DFT results

ScCoTe [F$\bar{4}$3m]
functional: PBEsol
calculated electronic band gap: 0.93 eV

zinc hydride [Cmce]
functional: rev-vdW-DF2
magnetic moment per atom: 0.00 Bohr magnetons per atom

TaIrO$_4$ [I4$_1$md]
functional: r2SCANh
mean atomic volume: 11.3 A^3/atom

PdFe$_2$NiO$_6$ [R3], (10$\bar{1}$7) facet
functional: r2SCAN+U
specific surface energy: 1.48 J m⁻²

In2Te5(I) [Cc]
functional: an optimally tuned hybrid with spin-orbit coupling
calculated electronic band gap: 1.26 eV

Cr$_{12}$O$_{17}$S [P2/c]
functional: r2SCAN+U
shear modulus μ: 112 GPa
elastic modulus: 285 GPa

Al$_4$C$_2$SeS [I$\bar{4}$]
functional: r2SCAN
bulk modulus B: 115 GPa

In$_2$Be$_3$Te$_4$ [I$\bar{4}$m2]
functional: r2SCAN
formation enthalpy: -0.35 eV atom⁻¹